Simulation summary

At the r2SCAN+rVV10 level, Y2NbS5 (space group Pnma) shows a magnetic moment per atom of 0.12 μ_B/atom.

At the r2SCAN+rVV10 level, GaSn3As5 (space group #8) shows a magnetic moment per atom of 0.00 μ_B/atom.

At the r²SCAN level, antiperovskite Mn3SnN (space group Pm-3m) (remark: the magnetic order is undecided) shows a magnetic moment per atom of 0.00 μ_B/atom. Experimentally, it has a saturation moment per atom of 0.396 μB (perovskite, ferromagnetic, per Mn atom).

According to r2SCAN+rVV10, BiSnCl5 (space group #176) has a magnetic moment per atom of 0.00 μ_B/atom.

According to r2SCAN+U, Cu2OsSbO6 (space group #148) has a magnetic moment per atom of 0.00 μ_B/atom.

According to r2SCAN+rVV10, MnSb2Se5 (space group P63/mmc) has a magnetic moment per atom of 0.00 μ_B/atom.

At the r²SCAN level, Ti2Ru5B3 (space group #62) shows a magnetic moment per atom of 0.00 μ_B/atom.

According to r2SCAN+rVV10, B7Se3 (space group #12) has a magnetic moment per atom of 0.00 μ_B/atom.

According to r²SCAN, Ni2C (space group #164) (remark: the magnetic order is undecided) has a magnetic moment per atom of 0.49 μ_B/atom.

According to r2SCAN+U, Ni2WO5 (space group #12) has a magnetic moment per atom of 0.25 μ_B/atom.

According to HSE, Cs3TlSc2Te6 (space group C2/c) has a magnetic moment per atom of 0.00 μ_B/atom.

According to r²SCAN, IrCuSi2 (space group #26) has a magnetic moment per atom of 0.00 μ_B/atom.

According to r2SCAN+rVV10, PmP2O6Br (space group #139) (remark: 4f moments left out) has a magnetic moment per atom of 0.00 μ_B/atom.

According to r²SCAN, Bi6RhO12 (space group #148) has a magnetic moment per atom of 0.00 μ_B/atom.

According to r²SCAN, Sr3ScInSb4 (space group #19) has a magnetic moment per atom of 0.00 μ_B/atom.

According to r²SCAN, Ti2Zn3Si (space group #12) (remark: the magnetic order is undecided) has a magnetic moment per atom of 0.00 μ_B/atom.